First-principles data

r2SCAN ΔSCF run on am-InGaZnO₄, O atom (neighbours Ga at 1.87 Å (which has 4 O), Zn at 1.90 Å (4 O), In at 2.10 Å (5 O)), undefected host, quenched structure no. 2 (remark: not checked against measurements; a learned potential made the glass) finished: core-level O 1s binding-energy shift (relative to its element's mean in the defect-free film) = -0.05 eV